- Ba1 H2 (P-62m, hexagonal): DFT-LDA calculated smallest valence-to-conduction band gap at the same k-point 3.070 eV
- ordered AlAs0.875Sb0.125 (Pm, monoclinic): DFT-LDA hole effective mass m_h* harmonically averaged over directions 0.281 mₑ
- As1 Ba1 Co2 O8 P1 (R3, rhombohedral), (0001)-plane biaxial strain: -3%, cell clamped out of plane: DFT (PBE) maximum site-projected spin moment 2.573 Bohr magnetons, mean in-plane stress σ_∥ (positive = tensile) -7.479 GPa
- Co1 O5 Zn4 (P3m1, trigonal): PBE+U V/N 12.4 Å^3/atom
- Ag4 O5 Te1 (P-1, triclinic): DFT (PBEsol) calculated band-gap energy 0.00 eV
- Cu2 I1 P1 (P-6m2, hexagonal): r²SCAN+rVV10 electronic DOS in a window of about ±0.4 eV centered on the Fermi energy 0.364 states/eV per atom
- HfTa2Fe (P4/mmm): DFT-LDA electronic DOS in a window of about ±0.2 eV centered on the Fermi energy 0.883 states/eV per atom, average Fermi velocity 3.534 10⁵ m/s, spin polarization P close to the Fermi level 0.09 %, maximum site-projected spin moment 0.545 Bohr magnetons
- CuGaSSe (P3m1), +1.5% uniaxial strain along [0001], other dimensions held: DFT (PBEsol) electronic DOS in a window of about ±0.2 eV centered on the Fermi energy 0.252 states/eV per atom, average Fermi velocity 2.379 10⁵ m/s, energy difference ΔE with respect to the unstrained lattice 1.914 meV/atom, applied uniaxial stress (σ > 0 for tension) 2.110 GPa